r²SCAN with a full core hole run on amorphous InGaZnO4 of low density (5.24 g/cm³), O atom (neighbours Ga at 1.86 Å (which has 4 O), Ga at 1.90 Å (4 O), Zn at 2.03 Å (4 O), Zn at 2.27 Å (4 O)), defect-free, quenched sample 7, 1 eV broadening, energy scale calibrated to ZnO's measured peak (remark: such values missed their lab check; a learned potential made the glass) finished: onset of the O K-edge absorption (where the cross-section reaches 0.25 Mb) = 533.02 eV, centroid of the O K-edge absorption (over 528 to 548 eV) = 538.60 eV, peak energy of the O K-edge absorption (1st of 3 peaks) = 535.4 eV, peak energy of the O K-edge absorption (2nd of 3 peaks) = 538.2 eV, peak energy of the O K-edge absorption (3rd of 3 peaks) = 546.5 eV
PBEsol run on otherwise H-terminated Si(110), band of the Si-Cl stretch of Cl bonded to Si (one mode per cell) at the reacting site after the step GeCl4(g) → GeCl3* + Cl* (at two bonded surface atoms (bare Si and bare Si)), computational cell 1.3 nm² in area (remark: not checked against measurements; the product may have lower forms; rough, from few k-points) finished: infrared intensity (per cell, summed over both in-plane directions) = 45 km/mol
r²SCAN-D4/SMD//B3LYP-D4 with no outer waters run on aqueous conversion of [Pd(C2H7NO)2]²⁺ (square planar, singlet, ligand bound by 2 alcohol OH and 2 amine N, protonated at coordinated alcohol O ×2) to [Pd(C2H7NO)2(H2O)2]²⁺ (square planar, singlet, ligand bound by 2 amine N, protonated at alcohol O ×2), balanced by liquid water; ligand, in any protonation state: ethanolamine (remark: not checked against measurements) finished: standard Gibbs energy change at 25 °C = 13.0 kJ/mol
rev-vdW-DF2//r²SCAN+rVV10 run on β-phase ZrF₄(100) with a single added ZrF₄ unit, reaction Zr* + 4 F* + 4 NH3(g) → Zr(NH2)4(g) + 4 HF(g) at the added Zr atom (originally bonded to 6 F), periodic surface cell, 1.54 nm² in area (remark: r2SCAN+rVV10 missed its lab check on which materials etch) finished: overall reaction energy per atom removed = 6.46 eV
r2SCAN run on MoP in P-6m2, F trapped at a vacancy of P, F next to 6 Mo and 1 P finished: vibrational energy ħω of F in the fixed host (lowest of three modes) = 30 meV, vibrational energy ħω of F in the fixed host (middle of three modes) = 30 meV, vibrational energy ħω of F in the fixed host (highest of three modes) = 35 meV
TASK on r²SCAN+rVV10 geometries run on short-circuited Ru(0001)/ZrO₂(111)/Ru(0001) capacitor with a polar Pca2_1 film, 6 cation planes thick, hcp Ru strained to fit the film, abrupt single-domain model, polarization counted from cubic fluorite, with 1/2 F added for each outermost cation at its top interface, at the bottom electrode (remark: the same calculation in r2SCAN+rVV10 missed its lab check; rough, as the potential in the film isn't linear; includes any change in the interface's bonding) finished: change in the electron barrier on polarization switching (pointing away from the electrode minus toward it) = -0.17 eV
harmonic transition-state theory on r²SCAN+rVV10//rev-vdW-DF2 run on the reaction (CH3)3CNH2* → CH3C(CH2)(CH3)NH2* + H* on Ru(0001) precovered with 2.0 CH2CHCHCH2 per nm², 1.02 nm² cell (remark: the same calculation in rev-vdW-DF2 missed its lab check on clean surfaces' barriers; may be too fast, as any rise to the separated fragments isn't counted) finished: log10 of the forward rate constant in s⁻¹ (200 °C) = 6.7, log10 of the forward rate constant in s⁻¹ (300 °C) = 7.7, log10 of the forward rate constant in s⁻¹ (400 °C) = 8.5
PBEsol ΔSCF on r²SCAN+rVV10 geometries run on aminated monoclinic HfO2(001), with 3.8 bridging NH2 and 3.8 bridging OH per nm², C atom (in C5HF6O2; bonded to 3 F and C; one of 2 alike) of reacted hexafluoroacetylacetone (enol) (split into C5HF6O2 (on Hf) and H (on O)), coverage 0.95 per nm² (remark: its lab check passed, but had no case like this; the surface is metastable, as it has a lower form; other products may be lower; less sure, as electrons probably drifted into a level that the hole pulls down) finished: core-level C 1s binding energy (from the vacuum level of the adsorbate-free surface, calibrated to one measured line) = 296.55 eV
rev-vdW-DF2 on r²SCAN+rVV10 geometries run on SiO₂ glass with six Si atoms per OH group (represented by Si₃₆O₇₅H₆), reaction Si-O + H2S → Si-SH + H-O of one molecule with one Si-O bond, one typical bond, r = 1.59 Å, θ(Si–O–Si) = 172°, nearest neighbors of attacked Si: 4 O, of leaving O: 2 Si (remark: not checked against measurements; the glass is a bond-switching model) finished: energy of the molecule beside the bond before it reacts (relative to the free gas and the empty glass) = 0.33 eV
ωB97M-V//r²SCAN+rVV10 run on CuCl(110) surface, reaction Cu* + Cl* + 2 PEt3(g) → Cu vacancy + CuCl(PEt3)2(g) at a top Cu atom (originally bonded to 3 Cl), periodic surface cell, 1.60 nm² in area (remark: not checked against measurements; the whole slab distorted, so it may not be the real surface) finished: overall reaction energy per atom removed = -0.43 eV
r²SCAN+rVV10 run on a shorted capacitor of wurtzite Al0.67Sc0.33N (0001) between Ti-ended TiN(111) electrodes, 8 cation planes thick, ordered alloy with zigzag chains of the rarer cation, rock-salt TiN strained to fit the film, single domain, with 1/3 O added for each outermost cation at its top interface, polarized away from the top interface, at the interface that the polarization points away from (remark: not checked against measurements; the electrode is strained by up to 5.6%; an interface reacted; the film reconstructed here) finished: greatest height of the film's O beyond its outermost cations = 0.98 Å
DD-PBE0 on HSE06 geometries run on 4H-SiC in P63mc, Ti on Si's site next to interstitial O, 4H polytype, charge -1, spin 1/2, on the quasi-cubic site of Si, about Cs symmetry (remark: this charge is never the stable one; sensitive to the k-mesh) finished: net spin on all the C atoms = 0.19 electrons, net spin on all the O atoms = 0.01 electrons, net spin on all the Si atoms = 0.38 electrons, net spin on all the Ti atoms = 0.42 electrons
HSE06 run on O interstitial near the amorphous Al₂O₃/amorphous InGaZnO₄ interface, 0.5 Å into the amorphous InGaZnO4 from interface 2, bonded to 1 O + 1 Zn at charge +2, bonded to 1 Al + 2 In + 1 Zn at charge -2, Fermi level at the VBM of amorphous InGaZnO4, against O2 molecules (remark: one site in one model; includes a wider rearrangement of the stack; not converged with the cell's size; its depth differs with its charge; not checked against measurements) finished: formation energy (charge -2) = 4.04 eV
rev-vdW-DF2 run on Ga-substitutional Si in freestanding ML GaTe (remark: a lower bound, as the guest's own compounds aren't counted; not checked against measurements) finished: formation energy when neutral (Ga-rich, with Si from diamond-structure Si) = 1.60 eV, formation energy when neutral (Te-rich, with Si from diamond-structure Si) = 1.03 eV
DD-PBE0 on HSE06 geometries run on wurtzite aluminum nitride, Ga on the Al site neighboring Y on the Al site, charge +1, spin 1/2, about C1 symmetry, nucleus: N with 4 Al at 1.85 to 1.91 Å, 2.79 Å from the atom with the most spin finished: isotropic ¹⁴N hyperfine coupling a = 2.80 MHz, axial ¹⁴N hyperfine coupling b (A∥ = a + 2b) = 3.78 MHz, quadrupole coupling eQVzz/h of ¹⁴N = 0.23 MHz, net spin on the atom (in its Voronoi cell) = 0.066 electrons
PBE0-D3(BJ)/SMD//B3LYP-D4 run on Sn–O bond cleavage in Sn(OH)F₂-OSn(OH)₃ (a cluster model of SnO₂) by OH⁻ in aqueous solution, 3 more waters included explicitly, 1 mol dm⁻³ etchant, proceeds by hydrolysis (remark: this method missed its lab check; the metal has fewer neighbors than in many solids, so may react far more easily than its film; the metal may hold too few waters; ωB97M-V's barriers on metals are below measured ones; forms with a further bridge, which can be much lower, were left out) finished: Gibbs energy barrier at 25 °C (largest rise from the reactants or any minimum reached first) = 51.5 kJ/mol, log10 of the Eyring rate per bond in s⁻¹ (25 °C, 1 mol/L of etchant) = 3.8
PBEsol run on OH-terminated α-Al₂O₃(0001) with 15.3 bridging OH nm⁻², band of the skeletal bend at CH bonded to two C (mixed with the skeletal bend at C bonded to two C and Si; the 4th highest in wavenumber of 4 such; one mode per cell) at the reacting site after the step O-H* + SiPh(OMe)3 → O-SiPh(OMe)2* + MeOH, computational cell 1.4 nm² in area (remark: not checked against measurements; the product may have lower forms) finished: infrared intensity (per cell, field normal to the surface) = 0.1 km/mol
PBEsol on HSE06 geometries run on wurtzite GaN in P63mc, interstitial Pt, charge +3, spin 1/2, about C1 symmetry, nucleus: Ga with 4 N at 1.82 to 2.09 Å and 1 Pt at 2.40 Å, 2.4 Å from the atom with the most spin (remark: this charge is never the stable one; the isotropic part lacks core polarization) finished: isotropic ⁶⁹Ga hyperfine coupling a = -21.6 MHz, axial ⁶⁹Ga hyperfine coupling b (A∥ = a + 2b) = 1.18 MHz
RPBE on r²SCAN geometries run on RuAl in Pm-3m, Ca migration by the vacancy mechanism, on Ru's site, paired with a vacancy of Ru (remark: not checked against measurements) finished: solute-vacancy binding energy (positive if they attract) = 0.36 eV
B3LYP-D4/C-PCM run on H₃PO₄-mediated Si–O bond scission in the SiO₂ model cluster SiF₃-OSiH₃ in water, 1 M etchant, 2 more waters treated explicitly, associative channel (remark: this method missed its lab check) finished: Gibbs energy rise at 25 °C (between the two points that set ωB97M-V's barrier) = 56.7 kJ/mol
harmonic transition-state theory on optB88-vdW//rev-vdW-DF2 run on (CH₃)₂NNH₂* → CH₃N(CH₂)NH₂* + H* on Mo(110) already carrying 10.7 × 10¹⁴ O adatoms/cm², slab area 1.12 × 10⁻¹⁴ cm² per cell (remark: the same calculation in rev-vdW-DF2 missed its lab check on clean surfaces' barriers; the layer rearranges into a higher form than its reference, and a lower one may exist; the layer has a lower arrangement that the search missed; the barrier may be too high, as the path starts above the reactants' lowest state; may be too fast, as any rise to the separated fragments isn't counted) finished: log10 of the forward rate constant in s⁻¹ (200 °C) = -3.5, log10 of the forward rate constant in s⁻¹ (300 °C) = -0.7, log10 of the forward rate constant in s⁻¹ (400 °C) = 1.3
CCSD(T)//ωB97X-D3(BJ) run on gas-phase ion-pair formation e⁻ + ZnCl2(NCMe) → ZnCl(NCMe)⁺ + Cl⁻ + e⁻, NCMe: acetonitrile (remark: not checked against measurements) finished: thermochemical threshold energy at 0 K = 6.87 eV
harmonic transition-state theory on RPBE//rev-vdW-DF2 run on the reaction HCN* → CN* + H* on Al/Ir-terminated IrAl(110) precovered with 15.6 Al per nm², 1.02 nm² cell finished: log10 of the forward rate constant in s⁻¹ (200 °C) = -3.9, log10 of the forward rate constant in s⁻¹ (300 °C) = -0.9, log10 of the forward rate constant in s⁻¹ (400 °C) = 1.2, log10 of the reaction probability per collision from the gas (300 °C) = -12.1
rev-vdW-DF2 run on reaction Sc(Me-amd)3* → Sc(CH3NC(CH3)NCH2)(Me-amd)2* + H* on Al/Sc-terminated Al3Sc(111) precovered with 2.0 Me-amd per nm², 2.03 nm² cell, Me-amd: N,N'-dimethylacetamidinate (remark: this method missed its lab check on clean surfaces' barriers; the layer rearranges into a higher form than its reference, and a lower one may exist; it binds differently on the clean surface) finished: energy of the transition state less that on the clean surface, both relative to the gas = 1.91 eV